Computed values

crystal, symmetry, case, theory, remark, result
Ag3BaSb2, P-1, "neutral N interstitial defect (N_i), 24-atom cell, from the pure elements", r2SCAN+D3(BJ), -, E_f 1.19 eV
Ba4CaAl5Sn, P-6m2, "Bi substituting for Sn, 1 in 4", r2SCAN meta-GGA, doubtful, substitution energy -0.67 eV